* the (11-26)[1-100] symmetric tilt grain boundary in hcp Hf: PBEsol+SOC + Landauer transport (remark: the same calculation in r2SCAN missed its lab check; a lower structure may exist) AR 1.63 fΩ m², electron reflection coefficient R (mean) 48.4 %, G/A (Landauer) 0.2964 ×10¹⁵ S/m²
* the Σ11 (332)[1-10] symmetric tilt grain boundary in rock-salt TiC: PBEsol + Landauer transport (remark: the same calculation in r2SCAN missed its lab check on pure metals' clean boundaries) AR 13.1 fΩ m², electron reflection coefficient R (mean) 81.2 %, G/A (Landauer) 0.06174 ×10¹⁵ S/m²
* about 10 Å of melt-quenched Ti₂ON sandwiched between fcc Rh(111) contacts, the lowest in energy of 3 small samples, listed from the bottom up, close-packed rows parallel, the two leads aligned: r2SCAN + Landauer transport (remark: this method missed its lab check on sharp joins of pure metals; a learned potential made the glass) AR 5.85 fΩ m², electron reflection coefficient R (mean) 92.8 %, G/A (Landauer) 0.1588 ×10¹⁵ S/m²